formula  system  functional  remark  ²⁹Si Fermi contact term [MHz]  silicon-29 dipolar hyperfine coupling constant (A∥ − A_iso)/2 [MHz]
silicon  (S_Si–In_Si) defect complex, charge 0, spin 1/2, about C3v symmetry, nucleus: Si with 4 Si at 2.36 Å, 4.49 Å from the atom with the most spin, mean of 3 alike  DD-PBE0 on HSE06 geometries  probably depends on the cell's size; the isotropic part lacks core polarization  -8.46  0.04
zinc-blende silicon carbide  Be_Si, 3C polytype, charge -1, spin 1/2, about C3v symmetry, nucleus: Si with 4 C at 1.88 to 1.89 Å, 3.47 Å from the atom with the most spin, mean of 3 alike  PBEsol on HSE06 geometries  the isotropic part lacks core polarization  3.08  -0.23